- CoHfGe (P-62m): r²SCAN crystal density 11.32 g/cm³, average nearest-neighbor distance ⟨d$_{NN}$⟩ 2.548 Å, unit-cell parameter a 6.524 Å, c 3.703 Å, average bond length from Co to its 12 closest atoms 2.771 Å
- ordered BaAs$_{2.5}$P$_{0.5}$ (Cm): rVV10 (remark: doubtful: it includes the strain energy of another functional's geometry) mixing energy relative to BaP$_{3}$ and BaAs$_{3}$ in the C2/m structure 9.813 meV/atom
- Ga$_{4}$CuPt$_{2}$Ba (R-3m), (10-10) face, 3.7 Å thick film: r²SCAN average nearest-neighbor distance ⟨d$_{NN}$⟩ 2.552 Å, film thickness (nucleus to nucleus) 5.100 Å, minimum atomic pair distance r$_{min}$ 2.364 Å
- RhPSe (P2$_{1}$3): LDA calculated band-gap energy 1.15 eV
- AlCdLa$_{3}$S$_{7}$ (P6$_{3}$): r²SCAN unit-cell parameter a 10.28 Å, c 6.165 Å
- ZnPd$_{2}$Ti (I4/mmm), vanadium replacing titanium, 1 of 8 replaced: optPBE-vdW spin polarization P close to the Fermi level 8.67 %, total spin moment per cell 1.737 μB, maximum spin magnetic moment on a single atom 1.739 μB
- rock-salt barium polonide, (110) face, 10.0 Å thick film: r²SCAN CBM depth below vacuum 2.30 eV
- Li2CoSnS4 (Pc): r²SCAN calculated largest energy gap near the Fermi level 1.467 eV, calculated energy gap between occupied and unoccupied states 1.467 eV; vs measured: band gap = 2.42 eV (monoclinic)
- NiCoLa$_{2}$N (P4/mmm): GGA-PBEsol average DOS within approximately ±0.4 eV of the Fermi level 0.651 states/eV per atom
- MgCaLiNaBr$_{6}$ (R3): r²SCAN electron effective mass m* 0.35 m0
- ordered K$_{0.4}$Li$_{0.6}$Br (C2/m): MACE-MPA-0 (machine-learned potential) bulk modulus 15 GPa
- GaHgTeI (P3m1): r²SCAN+D3(BJ) bulk modulus 22 GPa
- CrNb$_{4}$Si$_{3}$ (I4/mcm), (101) face, 10.9 Å thick film: WC (remark: doubtful: it includes the strain energy of another functional's geometry) surface energy 2.56 J/m2
- RhTiAs (F-43m), (110) face, 8.2 Å thick film: N12-SX calculated min. direct gap 0.645 eV
- Cu3Au-type Pt$_{3}$Ti, zirconium replacing platinum, Zr doping level: 8.33%: HSE12s average DOS within approximately ±0.4 eV of the Fermi level 0.546 states/eV per atom
- AlMnTe$_{4}$ (P2/m), 2D sheet, thickness 1 layer: rev-vdW-DF2+SOC net spin moment 0.46 Bohr magnetons per atom